Computed values

Task: estimate the DFT-PBEsol result for Pt5Ag3Ta (space group #44).
Answer: mean bond length at the Ag site for 12-fold coordination 2.813 Å

Q: What does DFT-HSE06 give for neutral O_i in Sn2PbCaO6 (space group #38) (30-atom supercell)?
A: The largest host-atom relaxation distance is 1.425 Å.